First-principles data

lithium aluminum oxide LiAlO2 (space group P41212), (001)-oriented surface, film 11.0 angstroms in thickness
functional: PBEsol+D3
calculated band gap: 3.86 eV

TiSi4C5 (space group Cm)
functional: GFN1-xTB (tight binding)
calculated band gap: 0.62 eV

Mg3STe2 (space group P3m1)
functional: PBE+D4
calculated band gap: 1.54 eV

TaNbWSe5S (space group Cm)
functional: PBE+D3(BJ)
calculated band gap: 0.00 eV

SiO2, (0001) film, about 7 Å thick, with Se for the outermost O
functional: HSE06@PBE
calculated band gap: 3.53 eV

lithium phosphide Li3P (space group P6/mmm)
functional: HSE06@PBE
calculated band gap: 1.58 eV

Cd2MgZnTe4 (space group I-4)
functional: HSE06@PBE
calculated band gap: 1.81 eV

SnCuO2 (space group Cm)
functional: PBE+rVV10L
calculated band gap: 0.00 eV

hafnium zirconium sulfide HfZr2S6 (space group C2/m), 2D slab, 1L
functional: HSE06@PBE
calculated band gap: 2.08 eV

Sb4SSeTe4 (space group Pm), sheet, 2 layers
functional: r2SCAN+D4
calculated band gap: 0.52 eV

MgZn2SeTe2 (space group Imm2), (100)-oriented surface, film 6.4 angstroms in thickness
functional: PBE+D4
calculated band gap: 1.73 eV

ordered In0.4Ga0.6As (space group Imm2), (100)-oriented surface, film 6.3 angstroms in thickness
functional: GGA-PBE
calculated band gap: 0.45 eV
experiment: In0.4Ga0.6As (alloy, F-43m): band gap = 0.9 eV (polycrystal, direct, n-type, extrapolated to 0 K, optical absorption)